DFT results

With HSE06, we obtain for a (100) slab of tetragonal ordered In0.2Ga0.8Sb (space group I-4, no. 82) (film 4.9 angstroms in thickness) a VBM depth below vacuum of 4.57 eV.
With AK13, we obtain for Cs substituting for Ba (site 2 of 2) in Ba4CoTaO8 (space group Cmmm) (1 in 12) a total spin magnetic moment of the cell of 11 Bohr magnetons and a largest atomic spin magnetic moment of 2.987 Bohr magnetons.